First-principles data

Calculations on Fe3Co (I4/mmm) with DFT (r2SCAN) yield a V/N of 11 A^3/atom.